monoclinic SnBiAs₃S₇ [Cm, #8]
functional: LC-ωPBE
remark: doubtful: the k-mesh, or the interpolation on it, may be too coarse
theoretical VBM–CBM gap: 5.65 eV

AlSb [Cm]
functional: r2SCAN
theoretical VBM–CBM gap: 0.00 eV
experimental value: AlSb (zincblende, F-43m): band gap = 1.65 eV

Sr2Zn3As2O2 [I4/mmm], (100) surface, 8.1 Å film
functional: HSE06
theoretical VBM–CBM gap: 1.18 eV

monoclinic ReMoVSe₅Te [Cm, #8]
functional: rev-vdW-DF2
theoretical VBM–CBM gap: 0.58 eV

RhSeI [P21/m]
functional: PBEsol+DMFT
theoretical VBM–CBM gap: 0.98 eV

tetragonal TaIr₂ [I4₁/amd, #141]
functional: HSE03
theoretical VBM–CBM gap: 0.00 eV

Au6Ag2Ge [Cmmm], (010) surface, 7.0 Å film
functional: HISS
theoretical VBM–CBM gap: 0.00 eV

monoclinic Ca₂AgAu₃Si₂S₈ [P2, #3]
functional: HSE06
theoretical VBM–CBM gap: 1.86 eV